When the (001) monoclinic BiS₂ surface (C2/m, #12) (13.2 Å thick layer) is calculated with GGA-PBE, the surface energy is 0.09 J/m2.
When the (10-10) surface of alpha-Ta2C (P-3m1) (13.4 Å film) is calculated with MACE-MPA-0 (machine-learned potential), the surface energy is 3.20 J/m2.
We ran PET-OMAD-S (machine-learned potential) on the (001) monoclinic Mg₂ZnO₃ surface (C2/m, #12) (5.7 Å thick layer) and found that its surface energy is 1.39 J/m2.
We ran PBEsol+D3(BJ) on the (112̄0) rhombohedral ordered Cd₀.₅Zn₀.₅Te surface (R3m, #160) (4.5 Å thick layer) (remark: doubtful: it includes the strain energy of another functional's geometry) and found that its surface energy is 0.42 J/m2.
We ran GGA-PBE on the (100) surface of TaMn (Cmmm) (9.6 Å film) and found that its surface energy is 2.28 J/m2.
When the (100) orthorhombic GaAl₂NAs₂ surface (Imm2, #44) (5.7 Å thick layer) is calculated with GGA-PBE, the surface energy is 0.67 J/m2.
We ran MACE-MPA-0 (machine-learned potential) on the (001) monoclinic Ni₃Bi₄ surface (C2/m, #12) (16.3 Å thick layer) and found that its surface energy is 0.20 J/m2.
When the (010) monoclinic MgV₂O₆ surface (C2/m, #12) (6.9 Å thick layer) is calculated with GGA-PBEsol, the surface energy is 0.49 J/m2.